Q: What does r2SCAN+rVV10 give for Bi1 O5 Ru1 in P1?
A: The formation energy is -0.93 eV/atom.

Task: estimate the HSE06 with spin-orbit coupling result for S6 Sb3 Y1 in P2$_{1}$/m.
Answer: excess of the least direct gap over the band gap by HSE06 with spin-orbit coupling 0.00 eV and narrowing of HSE06's band gap by spin-orbit coupling 0.09 eV

Q: What does r²SCAN give for Ta2S in C2/m?
A: The density is 12.54 g/cm³, the energy above competing phases is 85 meV/atom, the cohesive energy is 6.94 eV/atom and the states at Fermi level is 0.48 per eV per atom.

Task: estimate the r²SCAN result for the (110) surface plane of B1 Cu1 Ir1 in Fdd2.
Answer: work function 4.74 eV

Q: What does derived from AMSET without the carriers' screening of phonons (r2SCAN's bands fitted to HSE06's, with spin-orbit coupling), and from the phonons' Boltzmann equation (r2SCAN) give for chalcopyrite CuGaS$_{2}$?
A: The peak figure of merit with electrons at 600 K for the lattice scaled from 300 K is 0.069.

Q: What does PBEsol give for the (111) surface plane of Ge1 Zr2 in I4/mcm?
A: The work function is 3.79 eV.

Task: estimate the r2SCAN+rVV10 result for Hf3 Zn5 in Cmmm.
Answer: density 10.74 g/cm³, energy above competing phases 105 meV/atom, cohesive energy 3.74 eV/atom and states at Fermi level 0.40 per eV per atom

Task: estimate the r²SCAN result for Al1 Sc2 Si1 in Amm2.
Answer: spin polarisation of the current, negative for the minority spin 0.00 %, lowest plasma frequency of any direction 1.83 eV, highest plasma frequency of any direction 4.62 eV, resistivity times mean free path 17.3 10⁻¹⁶ Ω m², resistivity times mean free path, along the best axis 9.1 10⁻¹⁶ Ω m² and resistivity times mean free path, along the worst axis 49.5 10⁻¹⁶ Ω m²

Task: estimate the r2SCAN, harmonic result for Ge4 Zr5 in P4$_{1}$2$_{1}$2.
Answer: top of the phonon spectrum by r2SCAN 280 cm⁻¹, lowest phonon among the waves that double the cell (negative if imaginary) by r2SCAN 38 cm⁻¹, ratio of the lowest phonon gap's upper edge to its lower (1 if there is no gap) by r2SCAN 1 and harmonic heat capacity per volume at 298 K by r2SCAN 2.013 MJ/(m³·K)

Q: What does r²SCAN give for Y2AgAl3 in R-3m?
A: The bulk modulus is 85 GPa.

Task: estimate the Eliashberg theory (on r2SCAN's linear response, with PBEsol's spin-orbit correction) result for Hf5 In1 in Cmmm.
Answer: coherence length without defects in r2SCAN, with any correction for spin-orbit coupling 22 nm, product of λ and the phonons' mean square energy in r2SCAN, with any correction for spin-orbit coupling 140 meV² and logarithmic mean energy of the phonons that couple in r2SCAN, with any correction for spin-orbit coupling 10.3 meV

Q: What does r²SCAN give for the (010) surface plane of Pd1 Rh1 Sn1 in Pnma?
A: The surface energy is 1.46 J/m2.